| Formula | System | Theory | Remark | log10(k/s⁻¹) from the adsorbed state at 250 °C |
|---|---|---|---|---|
| amorphous SiO2 surface with an OH density of 4.1 nm⁻² | reaction O-[C3H9Si]* + RuCpEt(CO)2 → O-Ru(C5H5)(CO)2* + [C3H9Si]Et (RuCpEt(CO)2 = dicarbonyl(cyclopentadienyl)(ethyl)ruthenium) at a full inhibitor layer of (dimethylamino)trimethylsilane (bound by SiMe3(NMe2) + H* → SiC3H9* + C2H7N; 2.8 per nm²), less one molecule per cell,, surface cell area 1.45 nm², p = 10 Pa | transition-state theory on optB88-vdW//r2SCAN+rVV10 | not checked against measurements; from a constrained structure, not a true saddle; one patch of a glass that a learned potential made; the slab has a lower form; with estimated vibrations | -36.1 |